## Ru(0001) (clean surface), surface Ru atom (bonded to 9 Ru, and to Si of the adsorbate; level with the adsorbate-free surface's top heavy atom) beside reacted SiMe3(OEt) (split into C4H11OSi (on Ru) and CH3 (on Ru)), 0.99 nm⁻² coverage
RPBE ΔSCF on r²SCAN+rVV10 geometries results
remark: its lab check passed, but had no case like this; other products may be lower
Fermi-referenced Ru 3d5/2 XPS binding energy calibrated to a single measured peak: 279.59 eV
E<sub>B</sub>(Ru 3d5/2) − E<sub>B</sub>(substrate Ru 3d5/2): -0.40 eV

## bare, unpassivated (110) RuAl, surface Ru atom (bonded to H, 6 Al and 4 Ru; level with the adsorbate-free surface's top heavy atom) beside reacted dicobalt hexacarbonyl tert-butylacetylene (split into C10H9Co2O4 (on Al and Ru), 2 × CO (on Ru) and H (on Ru)), 1.00 nm⁻² coverage
RPBE ΔSCF on r²SCAN+rVV10 geometries results
remark: its lab check passed, but had no case like this; its calibration, in a metal, may not carry over; other products may be lower
Fermi-referenced Ru 3d5/2 XPS binding energy calibrated to a single measured peak: 278.60 eV